| Compound | Space group | System | Functional | Remark | Isotropic ¹⁷O hyperfine coupling a [MHz] | Axial ¹⁷O hyperfine coupling b (A∥ = a + 2b) [MHz] |
|---|---|---|---|---|---|---|
| monoclinic hafnia | P21/c | Ru at an interstitial site, charge -1, spin 1/2, about C1 symmetry, nucleus: O with 1 Ru at 2.11 Å and 4 Hf at 2.13 to 2.35 Å, 2.11 Å from the atom with the most spin | r²SCAN on HSE06 geometries | this charge is never the stable one; in a test radical the isotropic part was over 25% off the all-electron value | -9.93 | -0.94 |